| Formula | Case | Functional | Remark | Result |
|---|---|---|---|---|
| Mo/Pd(2 ML)/Ru(0001) (single adatom, pseudomorphic film) | - | r2SCAN+rVV10 | functionals disagree on its spin; the added element's arrangement is assumed | distance to the nearest Pd atom (at the easiest hop's saddle) 2.43 Å; height above the clean surface's outermost atom (at the easiest hop's saddle) 1.88 Å; Bader charge (at the easiest hop's saddle) 0.75 e; magnitude of its Hirshfeld spin moment (at the easiest hop's saddle) 3.22 μB |
| gas-phase dissociative electron attachment e⁻ + n-C3F7OCH3 → C2F5⁻ + CH3OCF2 | parent molecule: heptafluoropropyl methyl ether | r2SCAN-D4//ωB97X-D3(BJ) | not checked against measurements | thermochemical threshold energy at 0 K 1.94 eV |
| the gas-phase ion-pair formation e⁻ + IrCp(CO)(py) → IrCp(CO)⁻ + pyridine⁺ + e⁻ | py: pyridine | ωB97M-V//ωB97X-D3(BJ) | not checked against measurements | thermochemical threshold energy at 0 K 9.38 eV |
| bare Ag(111) | ordered monolayer of the thiol C12H10S (R-SH → RS* + ½ H2, R = biphenyl-4-yl), 3.47 molecules per nm², 1 per cell | optB88-vdW on rev-vdW-DF2 geometries | this kind of calculation missed its lab check; without the metal adatoms that real thiolates bind; such changes were mostly too negative; noisy by about 0.05 eV | change in work function on coating -0.43 eV |
| wurtzite AlN with Mg on 16.7% of the cation sites and Hf on 16.7% of the cation sites | (0001) film at +1% biaxial strain, one quasi-random Al32Mg8Hf8N48 cell | LDA | the same calculation in HSE06 missed its lab check | calculated band gap (counting any defect levels) 2.12 eV |
| C atom adsorbed on the Mo(321) surface | - | RPBE//rev-vdW-DF2 | the same calculation in rev-vdW-DF2 missed its lab check | formation energy (against CH4(g) and H2(g)) 1.34 eV |
| TiSi(210) surface step from TiBr₂* + H* to TiBr* + HBr* (reaction on the Si-terminated slab, bulk cell b < c < a) | - | rev-vdW-DF2 | this method missed its lab check; the saddle is mainly another motion than the bond's breaking | activation barrier from the separately adsorbed reactants 2.60 eV |
| amorphous InGaZnO_x (In/Ga/Zn molar ratio 5/1/3) | O atom (bonded to 3 In and 1 Zn at 1.98 to 2.46 Å), pristine structure from quench run 4 | r²SCAN | such values missed their lab check; a learned potential made the glass; the sign means little, as η is near 1 | quadrupole coupling C_Q of ¹⁷O -2.86 MHz; field-gradient asymmetry η 0.99 |
| OH-covered anatase TiO₂(001) with 4.7 nm⁻² on-top OH, after one-for-one F-for-OH exchange of 4.7 OH nm⁻² | lateral cell area of 1.28 nm² | r2SCAN+rVV10 | - | mean Bader charge (added F bonded to 1 Ti) -0.60 e; mean F-Ti bond length (added F bonded to 1 Ti) 1.750 Å |
| second intermediate in the aqueous cleavage of the Si-N bond of Si(NH2)-NH at a corner of the cage Si4(NH)6, whose other corners bear H (a cluster model of silicon nitride) by F⁻ | 3 further explicit waters, etchant at 1 mol/L, associative path; at this point: adduct | ωB97M-V/SMD//B3LYP-D4 | - | Si-N Wiberg bond order (bond to the leaving group) 0.68; intrinsic atomic orbital charge on the central Si 1.75 e; intrinsic atomic orbital charge on the leaving N -1.18 e; Si-F Wiberg bond order (new bond) 0.48 |
| wurtzite GaN with Sr on 25% of the cation sites and Zr on 25% of the cation sites | stress-free, one quasi-random Ga24Sr12Zr12N48 cell | r²SCAN | not checked against measurements | electromechanical coupling kt² 10.2 % |
| α-cristobalite SiO₂(101) with a surface NH₂ density of 4.9 nm⁻² | band of the rock of NH2 bonded to Si (2 modes per cell) at the reacting site after the step N-H* + Hf(NEtMe)4 → N-Hf(NEtMe)3* + HNEtMe, lateral cell size 1.6 nm² | r2SCAN+rVV10 | such values missed their lab check in r2SCAN+rVV10; one of several forms of this termination; the product may have lower forms | harmonic wavenumber of the band's lowest mode 890 cm-1; harmonic wavenumber of the band's highest mode 898 cm-1; harmonic wavenumber (as seen by a field normal to the surface) 890 cm-1; harmonic wavenumber (as seen by a field parallel to the surface) 895 cm-1 |